formula & symmetry & case & theory & remark & result \\
\hline
Ta4N3 & I4/mmm & Cu on Ta's site, vacancy-ordered rock-salt structure, the lowest of the inequivalent sites & PBEsol on r2SCAN geometries & not checked against measurements & solution energy of Cu relative to bulk Cu and bulk Ta 2.03 eV \\
ScAl & Pm-3m & La on Sc's site, rich limits set by the pure elements or spontaneous vacancies, ignoring other compounds & RPBE on r2SCAN geometries & not checked against measurements; may not be converged with the cell's size & La impurity formation energy in the Sc-rich limit, referenced to bulk La 0.77 eV; La impurity formation energy in the Al-rich limit, referenced to bulk La -0.10 eV \\
cubic zirconium(III) nitride & Fm-3m, #225 & Ga substituting for Zr (Ga_Zr), Δμi ≤ 0 and vacancy E_f ≥ 0 as the only bounds on the rich limits, no limits from other compounds & RPBE on r2SCAN geometries & not checked against measurements & Ga impurity formation energy in the Zr-rich limit, referenced to bulk Ga 3.91 eV; Ga impurity formation energy in the N-rich limit, referenced to bulk Ga 1.94 eV \\
orthorhombic titanium monosilicide & Pnma, #62 & Sb substituting for Si (Sb_Si), Δμi ≤ 0 and vacancy E_f ≥ 0 as the only bounds on the rich limits, no limits from other compounds & optB86b-vdW on r2SCAN geometries & not checked against measurements & Sb impurity formation energy in the Ti-rich limit, referenced to bulk Sb 0.33 eV; Sb impurity formation energy in the Si-rich limit, referenced to bulk Sb 1.88 eV \\